First-principles data

Calculations on intermetallic ZrV4W (F-43m, cubic) with HSE06 hybrid DFT yield a theoretical energy band gap of 0.00 eV.
Calculations on zirconium copper germanide (ZrCuGe) (P63/mmc, hexagonal) with HISS yield a theoretical energy band gap of 0.00 eV.
Calculations on BaNiO3 (P63mc) (-3% uniaxial strain along [11-20]) with HSE06 hybrid DFT yield a theoretical energy band gap of 3.07 eV.
With r2SCAN50, we obtain for beryllium mercury cadmium selenide (BeHgCdSe3) (Imm2, orthorhombic) a theoretical energy band gap of 3.67 eV.